DFT results

Within r²SCAN, an O atom (bonded to 1 In, 1 Ga and 1 Zn; 3.69 Å from the defect) at an O vacancy (charge +2; the missing O was bonded to 1 In, 1 Ga and 1 Zn; nearest metals In at 2.4 Å, Zn at 2.4 Å, Ga at 3.2 Å, Ga at 3.3 Å and In at 3.4 Å) in amorphous indium gallium zinc oxide with an atomic ratio of In:Ga:Zn = 1:3:2 (remark: not checked against measurements; a learned potential made the glass; includes a lasting rearrangement of the glass; without the cell's charged background, about 0.2 eV higher per unit of positive charge; with the core hole its sign may differ) is found to have an initial-state O 1s binding-energy shift (relative to its element's mean in the defect-free film) of -0.04 eV and an initial-state O 1s binding-energy shift (relative to the same atom without the defect) of 0.15 eV. An O atom (neighbours Zn at 1.98 Å (which has 4 O), In at 2.19 Å (6 O), In at 2.23 Å (5 O), In at 2.24 Å (6 O); 2.63 Å from the defect) at an O vacancy holding one H (charge +1; as H on metal; the missing O was bonded to 2 In and 2 Zn; nearest metals Zn at 1.9 Å, In at 2.0 Å, In at 2.4 Å, Zn at 2.5 Å and Zn at 3.8 Å) in InGaZnO4 in the amorphous phase was studied in r²SCAN (remark: not checked against measurements; a learned potential made the glass; without the cell's charged background, about 0.2 eV higher per unit of positive charge; with the core hole its sign may differ), where its initial-state O 1s binding-energy shift (relative to its element's mean in the defect-free film) equals 0.14 eV and its initial-state O 1s binding-energy shift (relative to the same atom without the defect) equals 0.41 eV. Within r²SCAN, an O atom (bonded to 1 In, 1 Ga and 2 Zn; 3.09 Å from the defect) at an O vacancy (charge 0; the missing O was bonded to 1 Ga and 2 Zn; nearest metals Zn at 1.6 Å, Ga at 1.6 Å, Zn at 2.2 Å, Zn at 2.6 Å and Ga at 3.3 Å) in amorphous indium gallium zinc oxide with an atomic ratio of In:Ga:Zn = 1:3:6 (remark: not checked against measurements; a learned potential made the glass; with the core hole its sign may differ) is found to have an initial-state O 1s binding-energy shift (relative to its element's mean in the defect-free film) of 0.40 eV and an initial-state O 1s binding-energy shift (relative to the same atom without the defect) of -0.16 eV. Within r²SCAN, an O atom (bonded to 3 Ga; 2.86 Å from the defect) (the lower in shift of 2 such) at interstitial H (charge +1; as a hydroxyl; nearest metals Ga at 2.4 Å, Ga at 2.6 Å, Ga at 2.6 Å, Ga at 2.8 Å and Ga at 3.4 Å) in amorphous Ga-Zn-O with Ga:Zn = 5:1 (remark: not checked against measurements; a learned potential made the glass; includes a lasting rearrangement of the glass; without the cell's charged background, about 0.2 eV higher per unit of positive charge; with the core hole its sign may differ) is found to have an initial-state O 1s binding-energy shift (relative to its element's mean in the defect-free film) of -0.36 eV and an initial-state O 1s binding-energy shift (relative to the same atom without the defect) of -0.16 eV. Within r²SCAN, an O vacancy holding one H (charge +1) in amorphous In-Ga-Zn oxide (In:Ga:Zn = 2:1:1) (remark: not checked against measurements; a learned potential made the glass; without the cell's charged background, about 0.2 eV higher per unit of positive charge; with the core hole its sign may differ; some sites include a lasting rearrangement of the glass) is found to have an initial-state O 1s binding-energy shift (averaged over the O within 4 Å of the defect, relative to the same atoms without it, mean over 20 sites) of 0.11 eV, an initial-state O 1s binding-energy shift (averaged over the O within 4 Å of the defect, relative to the same atoms without it, lowest of 20 sites) of -0.04 eV and an initial-state O 1s binding-energy shift (averaged over the O within 4 Å of the defect, relative to the same atoms without it, highest of 20 sites) of 0.21 eV. Within r²SCAN, an O atom (neighbours Zn at 2.00 Å (which has 4 O), Zn at 2.08 Å (5 O), In at 2.11 Å (4 O), In at 2.15 Å (4 O); 2.41 Å from the defect) at an O vacancy holding one H (charge +1; as H on metal; the missing O was bonded to 4 In; nearest metals In at 2.2 Å, In at 2.2 Å, In at 2.5 Å, In at 3.1 Å and Zn at 3.4 Å) in amorphous indium gallium zinc oxide with an atomic ratio of In:Ga:Zn = 10:1:1 (remark: not checked against measurements; a learned potential made the glass; without the cell's charged background, about 0.2 eV higher per unit of positive charge; with the core hole its sign may differ) is found to have an initial-state O 1s binding-energy shift (relative to its element's mean in the defect-free film) of 0.61 eV and an initial-state O 1s binding-energy shift (relative to the same atom without the defect) of 0.43 eV. Within r²SCAN, an O atom (bonded to 1 In and 3 Zn; 2.70 Å from the defect) at interstitial H (charge +1; as a hydroxyl; nearest metals Zn at 2.3 Å, In at 2.5 Å, Zn at 2.7 Å, Zn at 2.7 Å and Zn at 2.8 Å) in amorphous In-Zn-O with In:Zn = 1:3 (remark: not checked against measurements; a learned potential made the glass; includes a lasting rearrangement of the glass; without the cell's charged background, about 0.2 eV higher per unit of positive charge; with the core hole its sign may differ) is found to have an initial-state O 1s binding-energy shift (relative to its element's mean in the defect-free film) of 0.27 eV and an initial-state O 1s binding-energy shift (relative to the same atom without the defect) of -0.03 eV. Within r²SCAN, an O atom (bonded to 4 In; 3.77 Å from the defect) at an O vacancy (charge +2; the missing O was bonded to 2 In and 1 Ga; nearest metals Ga at 1.8 Å, In at 2.5 Å, In at 2.6 Å, In at 2.9 Å and In at 3.4 Å) in amorphous In-Ga-O with In:Ga = 2:1 (remark: not checked against measurements; a learned potential made the glass; includes a lasting rearrangement of the glass; without the cell's charged background, about 0.2 eV higher per unit of positive charge; with the core hole its sign may differ) is found to have an initial-state O 1s binding-energy shift (relative to its element's mean in the defect-free film) of -0.04 eV and an initial-state O 1s binding-energy shift (relative to the same atom without the defect) of 0.00 eV.